Compound, System, Method, Remark, Isotropic ³⁵Cl hyperfine coupling a [MHz], Axial ³⁵Cl hyperfine coupling b (A∥ = a + 2b) [MHz]
4H-silicon carbide, "(Ga_Si–Cl_C) defect complex, 4H polytype, charge +1, spin 1/2, on the hexagonal site of C and the hexagonal site of Si, about Cs symmetry, nucleus: Cl with 3 Si at 2.22 to 2.47 Å and 1 Ga at 2.36 Å, part of the defect, 2.47 Å from the atom with the most spin", DD-PBE0 on HSE06 geometries, the isotropic part lacks core polarization, 68.4, 1.83
α-alumina, "(N_O–Cl_O) defect complex, charge +1, spin 1/2, about C1 symmetry, nucleus: Cl with 4 Al at 2.15 to 2.32 Å, part of the defect, 2.61 Å from the atom with the most spin", r²SCAN on HSE06 geometries, the isotropic part lacks core polarization; in a test radical the isotropic part was over 25% off the all-electron value, 36.6, 10.7